Computed values

dissociation of adsorbed SiClI2 into adsorbed SiI2 and adsorbed Cl on the Si-terminated (021) surface of C49-TiSi2 (indexed with a < c < b)
functional: harmonic transition-state theory on optB88-vdW//rev-vdW-DF2
remark: the same calculation in rev-vdW-DF2 missed its lab check on barriers; an adsorbate has partly split; the surface itself rearranges
log10(k_rev/s⁻¹) at 300 °C, per site at unit coverages: 4.5

reaction Ru(cymene)(chd)* + O* → Ru(chd)* + cyclo[C(CH(CH3)2)CHCHC(CH3)(O)CHCH]* on Ru(10-11), chd: 1,3-cyclohexadiene, cymene: p-cymene
functional: harmonic transition-state theory on rev-vdW-DF2
remark: this method missed its lab check on barriers; an adsorbate's ring lies on the surface, and has nearly left its metal; the path may rise further; only an estimate, as no saddle converged
log10(k_rev/s⁻¹) at 300 °C, per site at unit coverages: -21.1

bond-breaking step CH3CH2I* → CH2CH2I* + H* on iodine-precovered rhodium (111), 5.0 I nm⁻², cell cross-section 1.01 nm^2
functional: harmonic transition-state theory on r2SCAN+rVV10//rev-vdW-DF2
remark: the same calculation in rev-vdW-DF2 missed its lab check on clean surfaces' barriers; an adsorbed state may be short-lived; the slab's lower magnetic state isn't used
log10(k_rev/s⁻¹) at 300 °C, per site at unit coverages: 8.6

reaction SiH2Cl2* → SiH2Cl* + Cl* on Ru/Si-terminated CsCl-type RuSi(110) with 6.2 CO per nm² preadsorbed, cell cross-section 0.97 nm^2
functional: harmonic transition-state theory on rev-vdW-DF2
remark: this method missed its lab check on clean surfaces' barriers; the surface itself rearranges
log10(k_rev/s⁻¹) at 300 °C, per site at unit coverages: 4.8

loss of one H atom from adsorbed CH3CH2OH to the Mo(110) surface, leaving CH3CHOH* and H*, at a CO precoverage of 10.7 per nm², cell cross-section 1.12 nm^2
functional: harmonic transition-state theory on r2SCAN+rVV10//rev-vdW-DF2
remark: the same calculation in rev-vdW-DF2 missed its lab check on clean surfaces' barriers; includes a transfer of charge that depends on the cell, and is probably overstated
log10(k_rev/s⁻¹) at 300 °C, per site at unit coverages: 2.6